HSE06 predicts that an O atom (bonded to 1 P at 1.65 Å and 1 Si at 1.67 Å with an angle of 158°; bonded to the added P; 0.1 Å into the Si from the interface) at a Si dangling bond (backed by two Si and one O) with P in place of the Si (charge 0; 0.5 Å into the Si from the interface) in a stack of Al₂O₃ film on the Si(001) substrate (remark: one small model of the interface) has a q_IAO(O) in the ground state of -0.85 e. r2SCAN with semicore states predicts that a Zn atom (bonded to 4 O at 1.91 to 2.16 Å) (the lower in coupling of 2 such) in amorphous Ga-Zn mixed oxide with a molar Ga-to-Zn ratio of 1:5 (defect-free, melt-quenched sample 6) (remark: such values missed their lab check; a learned potential made the glass) has a nuclear quadrupole coupling constant C_Q of ⁶⁷Zn of -33.3 MHz. PBEsol ΔSCF on r2SCAN+rVV10 geometries gives a C atom (in C8H13Pt; bonded to 3 H and Pt; one of 2 alike) of the adsorbed product of the step Pt(MeCp)Me3 → Pt(MeCp)Me2* + Me* on bare Al(111) (coverage 0.91 per nm²) (remark: its lab check passed, but had no case like this; the product may have lower forms) a C 1s BE (vs. E_F, one-point calibration to experiment) of 283.92 eV. PBEsol ΔSCF on r2SCAN+rVV10 geometries gives a surface N atom (bonded to H and Si, and to Ta of the adsorbate; accepting an H bond from N, donating an H bond to N; level with the adsorbate-free surface's top heavy atom) beside the adsorbed product of the step N-Ta(NtBu)(NEt2)2* + NH3 → N-Ta(NtBu)(NH2)(NEt2)* + HNEt2 (earlier: Ta(NtBu)(NEt2)3 binds at N-H and loses NEt2 as HNEt2) on β-Si₃N₄(0001) surface with 6.0 NH₂ and 6.0 NH groups per nm² (surface coverage 0.67 nm⁻²) (remark: its lab check passed, but had no case like this; the product may have lower forms) a N 1s core ionization energy (relative to the vacuum level of the surface with no adsorbate, calibrated using one experimental peak) of 400.89 eV and a N 1s CLS relative to the substrate component of 0.34 eV. r2SCAN+rVV10 predicts that antipolar orthorhombic (Pbca) ZrO2 with Se on 1.56% of the anion sites (fully relaxed Zr₃₂O₆₃Se supercell) has a volume per cation site of 34.06 Å^3. r2SCAN+rVV10 predicts that initially bare Si(100), with buckled dimers (p(2×2)), after adsorbing 5.1 HBr per nm² (1.18 nm² cell) (remark: a rebuilt layer, which a real surface needn't reach; this method missed its lab check on level shifts) has a valence-band maximum (VBM) of the upper half-slab on the absolute vacuum scale of -5.91 eV and a vacuum-referenced CBM projected on the upper half of the slab of -4.36 eV. HISS predicts that oxygen vacancy near the a-La₂O₃/a-SiO₂ interface (0.1 Å from interface 2 in a-SiO₂, coordinated by 2 La and 1 Si) (remark: one site in one model; shallow levels aren't counted; a nearby site is lower; a lower state of another sort isn't counted; includes a wider rearrangement of the stack) has a stable charge state at the VBM of amorphous La₂O₃ of 2 e and a thermodynamically stable charge state for E_F at the a-La₂O₃ CBM of 0.00 e. r2SCAN gives the point defect C_O in alpha-alumina (spin-polarized, total moment 2 μB at charge state 0 and 1 μB at charge state -1) a configuration coordinate displacement ΔQ for the 0/-1 transition of 1.47 amu^½ Å and a largest atom displacement on changing charge state, 0/-1 of 0.11 Å.